Calculated properties

Q: What does r²SCAN+rVV10 give for Ba2RhZn in P63/mmc?
A: The layer thickness between outermost nuclei is 4.10 Å, the layer strain when freed is 0.6 %, the layer spacing in the crystal is 8.24 Å and the shortest contact between layers is 4.79 Å.

Task: estimate the r²SCAN+rVV10 result for O6 Sn3 W1 in No. 15.
Answer: layer thickness between outermost nuclei 5.59 Å, layer spacing in the crystal 6.37 Å and shortest contact between layers 2.72 Å

Task: estimate the r²SCAN+rVV10 result for As1 Mn1 S4 in No. 12.
Answer: layer thickness between outermost nuclei 2.73 Å, layer strain when freed -0.2 %, layer spacing in the crystal 5.73 Å and shortest contact between layers 3.60 Å

Q: What does r²SCAN+rVV10 give for FeNb2S4 in P-3m1?
A: The layer thickness between outermost nuclei is 9.34 Å, the layer strain when freed is 0.0 %, the layer spacing in the crystal is 12.24 Å and the shortest contact between layers is 3.48 Å.